{"compound": "bare Ru(0001)", "system": "H2O adsorbed on a full inhibitor layer of hexafluoroacetylacetone (enol) (bound by Hhfac → C5HO2F6* + ½ H2; 2.5 per nm²), 1.57 nm² cell, gas at 10 Pa", "method": "transition-state theory on r2SCAN+rVV10", "remark": "this method missed its lab check on layers' densities and losses; includes a rearrangement of the surface", "lg θeq for molecular adsorption at 250 °C, with no reactions considered": -5.7}
{"compound": "hexagonal zinc monoxide", "space_group": "P63mc", "system": "(10-10) slab, Zn atom 0.32 Å beneath the top atom of a 19.6 Å wurtzite slab, relaxed with 1×1 periodicity, cleaved between layers separated by 1.87 Å, Zn and O exposed on each face", "method": "r2SCAN meta-GGA", "outward displacement from the ideal bulk position [Å]": -0.34, "in-plane shift Δr∥ from the bulk lattice site [Å]": 0.21, "q_Bader [e]": 1.22, "minimum Zn-O distance [Å]": 1.845}
{"compound": "a shorted capacitor of polar (Pca21) ZrO2 (001) between N-ended VN(111) electrodes", "system": "8 cation planes thick, rock-salt VN strained to fit the film, abrupt single-domain model, polarization counted from cubic fluorite", "method": "r2SCAN+rVV10", "remark": "not checked against measurements; the electrode is strained by up to 5.0%; an electrode reconstructed", "E⊥ in the film (normal to the film plane, negative if opposing P) [MV/cm]": 2.8}
{"compound": "hydroxylated α-cristobalite SiO2(101) with 4.9 single silanols per nm²", "system": "reaction O-Mo(NMe2)3* → O-MoH(NMe2)2* + MeN=CH2 (β-hydride elimination; following O-H* + Mo(NMe2)4 → O-Mo(NMe2)3* + HNMe2; the grafted Mo is bonded to one O of the surface), cell cross-section 1.63 nm² parallel to the surface", "method": "HSE06-D3(BJ)//r2SCAN+rVV10", "remark": "not checked against measurements", "ΔE‡ [eV]": 1.11, "activation energy of the reverse reaction starting from the adsorbed products [eV]": 0.18}
{"compound": "perovskite-type SrTiO3", "system": "(111) film clamped to the lattice of SrRuO3, space group C2/c, pseudocubic axes a ≤ b ≤ c", "method": "DFT-LDA", "remark": "the same calculation in PBEsol on the r2SCAN+rVV10 structure missed its lab check; its symmetry isn't settled", "high-frequency dielectric constant along a": 6.36, "ε∞ along b": 6.34, "electronic (ion-clamped) permittivity along c": 6.34}
{"compound": "bare amorphous InGaZnO4 substrate", "system": "surface Ga atom (bonded to 3 O, and to C of the adsorbate; 2.4 Å below the adsorbate-free surface's top heavy atom) beside reacted GaEt3 (split into C4H10Ga (on O) and C2H5 (on Ga)), coverage 0.86 × 10¹⁴ cm⁻²", "method": "r2SCAN+rVV10", "remark": "one small patch, and a learned potential made the glass; other products may be lower", "minimum bond distance r_min(Ga–O) [Å]": 1.86, "Ga-O bond length (max) [Å]": 1.99, "length of the Ga-C bond to the adsorbed species [Å]": 1.95}
{"compound": "wurtzite AlN with B on 16.7% of the cation sites, with the dopants filling adjacent basal planes in turn", "system": "stress-free, Al40B8N48 cell", "method": "DFT-LDA", "remark": "not checked against measurements", "a lattice parameter [Å]": 3.060, "c-axis lattice parameter [Å]": 4.794}
{"compound": "bare TiN (100) substrate", "system": "surface Ti atom (bonded to 5 N, and to Cl of the adsorbate; level with the adsorbate-free surface's top heavy atom) beside the adsorbed product of the step SiMe3Cl → SiMe3* + Cl*, coverage 0.86 × 10¹⁴ cm⁻²", "method": "r2SCAN ΔSCF on r2SCAN+rVV10 geometries", "remark": "its lab check passed, but had no case like this; its calibration, in a metal, may not carry over; the product may have lower forms", "Ti 2p3/2 XPS peak position on a Fermi-referenced binding-energy scale calibrated with one measured line [eV]": 455.15}
{"compound": "the reaction MoO(NH2)(OH)* → MoO(NH2)* + OH* on Mo/N-terminated β-Mo2N(001)", "method": "optB88-vdW//rev-vdW-DF2", "remark": "this method puts whole depositions too far uphill", "ΔrE for separately adsorbed species [eV]": 0.05}
{"compound": "Σ39 (752)[-111] symmetric tilt grain boundary in bcc Mo", "method": "GGA-PBEsol", "remark": "not checked against measurements", "separation work [J m-2]": 4.62}
{"compound": "cubic BAs", "space_group": "F-43m", "system": "Co on B's site, in the growth that favours it most, with chemical potentials relative to the elements of -1.16 eV for Co and -0.24 eV for B", "method": "r2SCAN with HSE06 band edges", "remark": "not checked against measurements", "charge-state +1 formation energy (EF at the VB maximum) [eV]": 2.62, "charge-state 0 formation energy (EF at the VB maximum) [eV]": 2.91, "charge-state -1 formation energy (EF at the VB maximum) [eV]": 3.75, "charge-state -2 formation energy (EF at the VB maximum) [eV]": 5.91, "energy of defect formation with the Fermi level at the gap centre [eV]": 2.84}
{"compound": "MnP-type NiSi (2 -3 5)/(-1 0 -1) asymmetric 104° grain boundary doped with interstitial carbon", "system": "number 47 of 147 candidate sites, most stable first, ranked by a machine-learned force field, solute areal density 0.79 nm⁻²", "method": "r2SCAN meta-GGA", "remark": "not checked against measurements; the solute changed the boundary's structure; may depend on the cell's size", "segregation energy relative to the most stable site in bulk NiSi (negative if bound) [eV]": -0.33}
{"compound": "regular Si-O bond near the interface of Al2O3 on Si(001)", "system": "0.0 Å into the Si from interface 1, the upper (001) face of Si against Al2O3, total charge 0, reaction: Si-O + H2 → Si-H + H-O", "method": "RPBE", "remark": "one path at one site in one model; not checked against measurements", "relative energy of the initial state (zero: separated neutral site and H2 gas molecule) [eV]": 0.48, "energy of the transition state with respect to the neutral site plus free H2 [eV]": 2.76, "formation energy of the final state from the neutral site and gas-phase H2 [eV]": 2.34}
{"compound": "the reaction SiH2Cl2* → SiH2Cl* + Cl* on Cu(111)", "method": "harmonic transition-state theory on r2SCAN+rVV10//rev-vdW-DF2", "remark": "the same calculation in rev-vdW-DF2 missed its lab check on barriers", "200 °C forward rate constant, log10(k/s⁻¹)": 8.4, "300 °C forward rate constant, log10(k/s⁻¹)": 9.1, "400 °C forward rate constant, log10(k/s⁻¹)": 9.7, "log10 of the reverse reaction rate per site in s⁻¹ at unit coverages and 300 °C": 4.0, "log10 of the reaction probability per gas-surface collision at 300 °C": -0.2}
{"compound": "Si0.5Ge0.5(100) (2×1) reconstruction with one Cl on each atom of the dimers", "system": "etch step (*Si)2(*SiCl)GeCl + HCl(g) → (*Si)2GeCl2 + *SiHCl (HCl breaking the Ge-Si dimer bond), one Ge at the site coordinated before the step to Cl at 2.16 Å and Si at 2.40, 2.41 and 2.46 Å, 1.22 nm² simulation cell", "method": "rev-vdW-DF2//r2SCAN+rVV10", "remark": "not checked against measurements; one random arrangement of the alloy", "adsorption energy of the unreacted molecule (negative = exothermic) [eV]": -0.15, "reaction energy ΔEr from the isolated reactants to the product [eV]": 0.24}
{"compound": "pristine rhodium (111) substrate", "system": "surface Rh atom (bonded to H and 9 Rh; level with the adsorbate-free surface's top heavy atom; one of 2 alike) beside reacted BuSH (split into C4H9S (on Rh) and H (on Rh)), coverage 1.01 × 10¹⁴ cm⁻²", "method": "r2SCAN on r2SCAN+rVV10 geometries", "remark": "other products may be lower", "ground-state partial charge on Rh from Bader analysis [e]": -0.01, "Bader charge of Rh with the core hole (hole charge included) [e]": -0.13}
{"compound": "amorphous Ga-Zn oxide (Ga:Zn = 1:1)", "system": "H atom (neighbours Ga at 1.57 Å (which has 3 O), Ga at 2.02 Å (4 O); nearest O at 2.21 and 2.50 Å) at an O vacancy holding one H (charge -1; as H on metal; the missing O was bonded to 3 Ga; nearest metals Ga at 1.8 Å, Ga at 1.9 Å, Ga at 2.3 Å, Zn at 3.1 Å and Zn at 3.2 Å)", "method": "LAK on r2SCAN geometries", "remark": "such values missed their lab check, which had only other elements; a learned potential made the glass; metals trap two of the electrons, and in HSE06 such forms are almost never as stable as charge +1", "²H quadrupole coupling C_Q (eQV_zz/h) [MHz]": 0.093, "quadrupolar asymmetry": 0.12}
{"compound": "the gas-phase dissociative electron attachment e⁻ + c-C4H8 → C4H7⁻ (SMILES [CH]1CCC1) + H", "system": "parent molecule: cyclobutane", "method": "r2SCAN-D4//ωB97X-D3(BJ)", "remark": "not checked against measurements", "thermochemical threshold Eth(0 K) [eV]": 4.22}
{"compound": "gaseous InCl(OH)", "system": "name: chloro(hydroxo)indium", "method": "binary-encounter-Bethe (BEB) theory on Hartree-Fock orbitals with an ωB97M-V threshold", "remark": "not checked against measurements", "peak total electron-impact ionisation cross-section [Å²]": 8.74, "energy of the electron-impact ionisation cross-section maximum [eV]": 80}
{"compound": "amorphous InZnO_x (In/Zn = 2/1)", "system": "O atom (bonded to 1 In and 3 Zn; to 1 In and 2 Zn without the defect; 3.68 Å from the defect) at an O vacancy (charge +2; the missing O was bonded to 3 In and 1 Zn; nearest metals In at 2.1 Å, In at 2.2 Å, Zn at 2.3 Å, In at 2.7 Å and Zn at 3.2 Å)", "method": "LAK on r2SCAN geometries", "remark": "such values missed their lab check; a learned potential made the glass; includes a lasting rearrangement of the glass", "¹⁷O QCC (C_Q) [MHz]": 2.91}
{"compound": "amorphous Al2O3 with 7.2 OH per nm²", "system": "Si atom (bonded to 2 N and 2 C) of intact adsorbed SiMe2(NMe2)2, coverage 0.90 per nm²", "method": "r2SCAN ΔSCF on r2SCAN+rVV10 geometries", "remark": "not checked against measurements; one small patch, and a learned potential made the glass; the surface is metastable, as it has a lower form", "XPS chemical shift of Si 2p3/2 relative to silicon bonded to 2 N and 2 C in gaseous BDMADMS [eV]": 0.99, "initial-state part of the Si 2p3/2 shift (relative to Si bonded to 2 N and 2 C in gaseous SiMe2(NMe2)2) [eV]": 1.82, "final-state (screening) part of the Si 2p3/2 shift (relative to Si bonded to 2 N and 2 C in gaseous SiMe2(NMe2)2) [eV]": -0.83}
{"compound": "aqueous [Sb(HO2)(OH)5]⁻", "system": "octahedral, singlet, ligand bound by 1 O, protonated at O; ligand, in any protonation state: peroxide", "method": "ωB97M-V/SMD//B3LYP-D4 with no outer waters", "ligand O–Sb Wiberg bond order": 0.48, "smallest Sb–O(hydroxide) Wiberg bond index (WBI)": 0.55, "max Wiberg BO for Sb–hydroxo bonds": 0.59}
{"compound": "wurtzite AlN", "space_group": "P63mc", "system": "Cd on Al's site, charge -1, no free-carrier scattering, averaged over directions", "method": "r2SCAN + T-matrix and Boltzmann transport", "remark": "this method missed its lab check on dopants that give free carriers; the defect's scattering is probably a little low", "defect concentration giving ΔκL/κL,0 = −10% at 300 K [cm^-3]": 2.2e+18, "defect concentration giving ΔκL/κL,0 = −50% at 300 K [cm^-3]": 5.2e+19}
{"compound": "gas-phase reaction Bi(OEt)3 + NH3 → Bi(NH2)(OEt)2 + EtOH", "method": "ωB97M(2)//PBE0-D3(BJ)", "remark": "not checked against measurements; the saddle lies below the separated products; the barrier from the reactants' complex may be much higher", "ΔH^‡ at 298 K for one step, referenced to isolated reactants [kJ/mol]": 37.9}
{"compound": "the reaction TiCpCl3* → Ti(cyclo[CCHCHCHCH])Cl3* + H* on Al-terminated Al3Ti(110)", "method": "rev-vdW-DF2", "remark": "this method puts whole depositions too far uphill", "ΔrE for separately adsorbed species [eV]": -0.48}
{"compound": "gaseous AlI2", "system": "name: aluminium diiodide", "method": "ωB97M-V//ωB97X-D3(BJ)", "energy of the relaxed cation relative to the cation at the neutral geometry [eV]": -0.85, "energy of the relaxed anion relative to the anion at the neutral geometry [eV]": -0.68}
{"compound": "zb-GaN:Zn,Zr with Zn on 4.17% and Zr on 4.17% of cation sites", "system": "zero pressure, one Ga44Zn2Zr2N48 SQS", "method": "HSE06 on r2SCAN+rVV10 geometries", "remark": "this method missed its lab check", "theoretical E_gap (counting any defect levels) [eV]": 2.57}
{"compound": "amorphous InGaO_x (In/Ga = 1/1)", "system": "Ga atom (bonded to 4 O; to 5 O without the defect; 2.34 Å from the defect) at interstitial H (charge +1; as a hydroxyl; nearest metals Ga at 2.3 Å, Ga at 2.3 Å, Ga at 2.5 Å, Ga at 2.9 Å and In at 3.2 Å)", "method": "HSE06 on r2SCAN geometries", "remark": "such values missed their lab check; a learned potential made the glass", "C_Q (e²qQ/h) of ⁷¹Ga [MHz]": 23.0}
{"compound": "gas-phase reaction AlBr2 → AlBr + Br", "method": "PBE0-D3(BJ)", "remark": "not checked against measurements", "BDE at 298 K [kJ/mol]": 243.0, "molar reaction entropy Δ_rS_m at 298 K and 1 bar [J/(mol K)]": 103}
{"compound": "amorphous In-Zn oxide (In:Zn = 1:3)", "system": "O atom (neighbours Zn at 2.08 Å (which has 4 O), Zn at 2.14 Å (4 O), In at 2.14 Å (5 O), Zn at 2.18 Å (5 O), In at 2.21 Å (4 O); 2.56 Å from the defect) at an O vacancy holding one H (charge +1; as H on metal; the missing O was bonded to 2 In and 2 Zn; nearest metals Zn at 1.8 Å, In at 2.2 Å, In at 2.4 Å, Zn at 2.6 Å and Zn at 3.0 Å)", "method": "r2SCAN meta-GGA", "remark": "such values missed their lab check; a learned potential made the glass", "¹⁷O QCC (C_Q) [MHz]": 1.16, "quadrupolar asymmetry": 0.62}
{"compound": "unsupported 8-cation-layer (101) slab cleaved from ferroelectric o-HfO2 (Pca21)", "system": "polar axis along c, under -3% biaxial strain, 1 OH⁻ adsorbed on the positive surface and 1 H⁺ on the negative surface per 34 Å² cell", "method": "r2SCAN+rVV10", "remark": "not checked against measurements", "effective coordination number in cation layer 7, counted from the positively polarized surface": 6.4, "effective coordination number in cation layer 8, counted from the positively polarized surface": 5.2}
{"compound": "cubic indium monoarsenide", "space_group": "F-43m", "system": "Y on In's site at the antiphase boundary on (110), after shear displacement parallel to the boundary plane, starting from the ideal structure, defect charge q = 0", "method": "PBEsol on r2SCAN geometries", "remark": "not checked against measurements; the reference site may not be converged", "ΔE_seg (site adjacent to the fault plane, nearest position, negative = segregation favored) [eV]": 0.739, "minimum segregation energy among sites near the fault, negative if attractive [eV]": -0.078}